Formula; Symmetry; System; Functional; Remark; Result
LaPS; Pnma; at 600 K; r²SCAN; -; "κ-weighted median phonon group velocity for transport along the least conductive direction 1.9 km/s; τ_median of heat carriers along the axis of smallest κ 8.9 ps"
BaY3(BO3)4; R32; -; r²SCAN; -; net magnetization 0.1 Bohr magnetons per atom
BaS3; P2_12_12; n-type conduction; r²SCAN + SOC; -; "maximum PF/τ at room temperature 4.7 ×10¹⁰ W/(m K² s); maximum PF/τ at 600 K 13 ×10¹⁰ W/(m K² s); maximum PF/τ at 900 K 27 ×10¹⁰ W/(m K² s)"
SrTiSiO5; C2/c; -; r²SCAN; has imaginary modes; "minimum phonon frequency (negative if imaginary) -13 cm^-1; largest phonon frequency in the Brillouin zone 999 cm^-1; maximum longitudinal phonon frequency at the Gamma point 983 cm^-1"